Simulation summary

When Al3Nb2Ti3 (Immm) is calculated with DFT-r2SCAN, the titanium 3d occupation number per atom is 2.9, the mean energy of the filled titanium 3d states measured from the Fermi level is -1.52 eV, the niobium 4d occupation number per atom is 4.3, the mean energy of the filled niobium 4d states measured from the Fermi level is -1.94 eV, the aluminum 3p occupation number per atom is 2.4 and the mean energy of the filled aluminum 3p states measured from the Fermi level is -2.87 eV. When La2ZnSi (P21/m) is calculated with DFT-r2SCAN, the lanthanum 5d occupation number per atom is 2.3, the mean energy of the filled lanthanum 5d states measured from the Fermi level is -1.50 eV, the lanthanum 4f occupation number per atom is 0.1, the mean energy of the filled lanthanum 4f states measured from the Fermi level is -1.18 eV, the zinc 3d occupation number per atom is 9.9 and the mean energy of the filled zinc 3d states measured from the Fermi level is -7.17 eV. We ran DFT-r2SCAN on Ge2IrNb2Rh (Pm) and found that its germanium 4s occupation number per atom is 1.4, its occupied Ge 4s band centre relative to the VBM is -8.82 eV, its germanium 4p occupation number per atom is 3.0 and its occupied Ge 4p band centre relative to the VBM is -2.92 eV. When MnMo3Ta4 (P4/mmm) is calculated with DFT-r2SCAN, the tantalum 5d occupation number per atom is 3.9, the mean energy of the filled tantalum 5d states measured from the Fermi level is -2.24 eV, the molybdenum 4d occupation number per atom is 5.3, the mean energy of the filled molybdenum 4d states measured from the Fermi level is -2.09 eV, the manganese 3d occupation number per atom is 5.9 and the mean energy of the filled manganese 3d states measured from the Fermi level is -1.62 eV. When LaAu3Ga3 (Pmmn) is calculated with DFT-r2SCAN, the gallium 4s occupation number per atom is 1.3, the mean energy of the filled gallium 4s states measured from the Fermi level is -6.48 eV, the gallium 4p occupation number per atom is 2.2 and the mean energy of the filled gallium 4p states measured from the Fermi level is -3.61 eV. We ran r2SCAN+rVV10 on As2Cs2NaTl (Ibam) and found that its cesium 5p occupation number per atom is 5.9, its occupied Cs 5p band centre relative to the VBM is -9.56 eV, its thallium 6s occupation number per atom is 1.3, its occupied Tl 6s band centre relative to the VBM is -6.18 eV, its thallium 6p occupation number per atom is 1.8 and its arsenic 4s occupation number per atom is 1.7. We ran r2SCAN+rVV10 on C12H14ClN4O7Re (P-1) and found that its nitrogen 2p occupation number per atom is 3.5, its occupied N 2p band centre relative to the VBM is -5.08 eV, its hydrogen 1s occupation number per atom is 0.6, its occupied H 1s band centre relative to the VBM is -5.25 eV, its chlorine 3p occupation number per atom is 1.4 and its occupied Cl 3p band centre relative to the VBM is -7.91 eV. We ran r2SCAN+U on AcCs2O7Pu2 (I4/mmm) and found that its plutonium 6d occupation number per atom is 1.5, its occupied Pu 6d band centre relative to the VBM is -3.85 eV, its plutonium 5f occupation number per atom is 4.7, its occupied Pu 5f band centre relative to the VBM is -1.84 eV, its oxygen 2p occupation number per atom is 4.7 and its occupied O 2p band centre relative to the VBM is -2.94 eV. When MnNiSi2 (P21) is calculated with DFT-r2SCAN, the manganese 3d occupation number per atom is 6.1, the mean energy of the filled manganese 3d states measured from the Fermi level is -2.21 eV, the nickel 3d occupation number per atom is 8.9, the mean energy of the filled nickel 3d states measured from the Fermi level is -2.90 eV, the silicon 3p occupation number per atom is 2.9 and the mean energy of the filled silicon 3p states measured from the Fermi level is -5.16 eV. When Ga2Sn3Sr3 (Cmcm) is calculated with DFT-r2SCAN, the gallium 4s occupation number per atom is 1.3, the mean energy of the filled gallium 4s states measured from the Fermi level is -6.68 eV, the gallium 4p occupation number per atom is 2.4, the mean energy of the filled gallium 4p states measured from the Fermi level is -3.26 eV, the tin 5s occupation number per atom is 1.5 and the mean energy of the filled tin 5s states measured from the Fermi level is -7.30 eV. When Sc3Ru3SiAs2 (P-62m) is calculated with DFT-r2SCAN, the arsenic 4s occupation number per atom is 1.5, the mean energy of the filled arsenic 4s states measured from the Fermi level is -12.03 eV, the arsenic 4p occupation number per atom is 3.9 and the mean energy of the filled arsenic 4p states measured from the Fermi level is -4.09 eV. We ran DFT-r2SCAN on IrK5O6 (C2/m) and found that its potassium 3p occupation number per atom is 5.9, its occupied K 3p band centre relative to the VBM is -13.02 eV, its iridium 5d occupation number per atom is 5.9, its occupied Ir 5d band centre relative to the VBM is -5.49 eV, its oxygen 2p occupation number per atom is 5.0 and its occupied O 2p band centre relative to the VBM is -2.27 eV. When Hf12InAl3 (P4/mmm) is calculated with DFT-r2SCAN, the hafnium 5d occupation number per atom is 3.1, the mean energy of the filled hafnium 5d states measured from the Fermi level is -1.72 eV, the indium 5s occupation number per atom is 1.0, the mean energy of the filled indium 5s states measured from the Fermi level is -6.64 eV, the indium 5p occupation number per atom is 2.4 and the mean energy of the filled indium 5p states measured from the Fermi level is -2.79 eV. When Co2Ir (Cm) is calculated with DFT-r2SCAN, the cobalt 3d occupation number per atom is 7.7, the mean energy of the filled cobalt 3d states measured from the Fermi level is -2.69 eV, the iridium 5d occupation number per atom is 8.0 and the mean energy of the filled iridium 5d states measured from the Fermi level is -3.66 eV. We ran DFT-r2SCAN on N2PtY2 (I4/mmm) and found that its yttrium 4d occupation number per atom is 1.6, its mean energy of the filled yttrium 4d states measured from the Fermi level is -3.16 eV, its platinum 5d occupation number per atom is 8.8, its mean energy of the filled platinum 5d states measured from the Fermi level is -3.14 eV, its nitrogen 2p occupation number per atom is 4.2 and its mean energy of the filled nitrogen 2p states measured from the Fermi level is -3.19 eV. When Sc6AsO12 (R-3) is calculated with DFT-r2SCAN, the scandium 3d occupation number per atom is 1.2, the mean energy of the filled scandium 3d states measured from the Fermi level is -2.49 eV, the arsenic 4s occupation number per atom is 0.6, the mean energy of the filled arsenic 4s states measured from the Fermi level is -8.79 eV, the arsenic 4p occupation number per atom is 1.1 and the mean energy of the filled arsenic 4p states measured from the Fermi level is -5.11 eV. When BBr3I3P (Pnma) is calculated with r2SCAN+rVV10, the boron 2p occupation number per atom is 2.3, the phosphorus 3p occupation number per atom is 3.0, the iodine 5p occupation number per atom is 5.0, the occupied I 5p band centre relative to the VBM is -1.66 eV, the bromine 4p occupation number per atom is 5.2 and the occupied Br 4p band centre relative to the VBM is -1.78 eV. When MgNi6W (P4/mmm) is calculated with DFT-r2SCAN, the tungsten 5d occupation number per atom is 5.1, the mean energy of the filled tungsten 5d states measured from the Fermi level is -4.21 eV, the nickel 3d occupation number per atom is 8.9 and the mean energy of the filled nickel 3d states measured from the Fermi level is -2.37 eV. When AgIn2La3 (P-3m1) is calculated with DFT-r2SCAN, the lanthanum 5d occupation number per atom is 2.1, the mean energy of the filled lanthanum 5d states measured from the Fermi level is -1.67 eV, the lanthanum 4f occupation number per atom is 0.1, the mean energy of the filled lanthanum 4f states measured from the Fermi level is -1.05 eV, the silver 4d occupation number per atom is 9.8 and the mean energy of the filled silver 4d states measured from the Fermi level is -4.74 eV. When AsC2SbTi4 (P-6m2) is calculated with DFT-r2SCAN, the antimony 5p occupation number per atom is 3.5, the mean energy of the filled antimony 5p states measured from the Fermi level is -4.09 eV, the arsenic 4s occupation number per atom is 1.6, the mean energy of the filled arsenic 4s states measured from the Fermi level is -11.24 eV, the arsenic 4p occupation number per atom is 3.7 and the mean energy of the filled arsenic 4p states measured from the Fermi level is -3.36 eV. When AgScSi (Pnma) is calculated with DFT-r2SCAN, the scandium 3d occupation number per atom is 1.9, the mean energy of the filled scandium 3d states measured from the Fermi level is -2.21 eV, the silver 4d occupation number per atom is 9.7, the mean energy of the filled silver 4d states measured from the Fermi level is -5.87 eV, the silicon 3p occupation number per atom is 3.5 and the mean energy of the filled silicon 3p states measured from the Fermi level is -2.95 eV. When C13H19ClO3 (P21) is calculated with r2SCAN+rVV10, the carbon 2p occupation number per atom is 2.8, the occupied C 2p band centre relative to the VBM is -4.80 eV, the hydrogen 1s occupation number per atom is 0.7, the occupied H 1s band centre relative to the VBM is -5.02 eV, the oxygen 2p occupation number per atom is 4.5 and the occupied O 2p band centre relative to the VBM is -3.98 eV. We ran DFT-r2SCAN on AuIn4Rh2 (R-3m) and found that its indium 5p occupation number per atom is 1.8 and its mean energy of the filled indium 5p states measured from the Fermi level is -3.30 eV. We ran DFT-r2SCAN on Ga5IrSc6 (Cmmm) and found that its scandium 3d occupation number per atom is 1.9, its mean energy of the filled scandium 3d states measured from the Fermi level is -2.33 eV, its iridium 5d occupation number per atom is 8.0, its mean energy of the filled iridium 5d states measured from the Fermi level is -3.20 eV, its gallium 4s occupation number per atom is 1.2 and its mean energy of the filled gallium 4s states measured from the Fermi level is -6.95 eV. When GST-124 (GeSb2Te4) (R3m) is calculated with r2SCAN+rVV10, the germanium 4s occupation number per atom is 1.8, the occupied Ge 4s band centre relative to the VBM is -7.67 eV, the germanium 4p occupation number per atom is 2.3, the antimony 5s occupation number per atom is 1.9, the occupied Sb 5s band centre relative to the VBM is -9.39 eV and the antimony 5p occupation number per atom is 2.8. We ran r2SCAN+rVV10 on Rb2Y2SnS6 (C2/m) and found that its sulfur 3p occupation number per atom is 4.9 and its occupied S 3p band centre relative to the VBM is -1.37 eV. When C8H6Br2O (P212121) is calculated with r2SCAN+rVV10, the carbon 2p occupation number per atom is 2.7, the occupied C 2p band centre relative to the VBM is -4.41 eV, the hydrogen 1s occupation number per atom is 0.7, the occupied H 1s band centre relative to the VBM is -5.29 eV, the oxygen 2p occupation number per atom is 4.6 and the occupied O 2p band centre relative to the VBM is -3.00 eV. When C16H16N2OS (P-1) is calculated with r2SCAN+rVV10, the nitrogen 2p occupation number per atom is 3.7, the occupied N 2p band centre relative to the VBM is -6.18 eV, the sulfur 3p occupation number per atom is 4.4 and the occupied S 3p band centre relative to the VBM is -1.23 eV. When Ga3NbZr4 (I4/mcm) is calculated with DFT-r2SCAN, the gallium 4p occupation number per atom is 2.4 and the mean energy of the filled gallium 4p states measured from the Fermi level is -2.13 eV. We ran DFT-r2SCAN on Pt2SbSc5 (I4/mcm) and found that its antimony 5p occupation number per atom is 4.1 and its mean energy of the filled antimony 5p states measured from the Fermi level is -3.36 eV. When Ba3Pd4Zn2 (C2/m) is calculated with DFT-r2SCAN, the barium 5p occupation number per atom is 6.0, the mean energy of the filled barium 5p states measured from the Fermi level is -13.99 eV, the palladium 4d occupation number per atom is 9.6, the mean energy of the filled palladium 4d states measured from the Fermi level is -2.84 eV, the zinc 3d occupation number per atom is 10 and the mean energy of the filled zinc 3d states measured from the Fermi level is -7.23 eV. When C26H20N2S6 (P-1) is calculated with r2SCAN+rVV10, the sulfur 3p occupation number per atom is 4.0 and the occupied S 3p band centre relative to the VBM is -2.89 eV.